First-principles data

| crystal | case | method | remark | infrared intensity (per cell, field normal to the surface) [km/mol] |
|---|---|---|---|---|
| amorphous SiO2 slab bearing 4.1 OH per square nanometer of surface | band of the C-C stretch of CH bonded to two C and Hf (2 modes per cell) at the reacting site after the step O-H* + (O)2Hf(C5H5)(NMe2)* → (O)3Hf(C5H5)* + HNMe2 (earlier: HfCp(NMe2)3 binds at O-H and loses NMe2 as HNMe2, then the grafted group loses NMe2 as HNMe2 to another O-H), slab model with a cell area of 1.5 nm² | GGA-PBEsol | not checked against measurements; one small patch, and a learned potential made the glass; the product may have lower forms | 0.0 |